Computed values

compound & symmetry & method & formation energy [eV/atom] \\
\hline
TlSrF$_3$ & Pm-3m, cubic & SevenNet-l3i5 (machine-learned potential) & -3.00 \\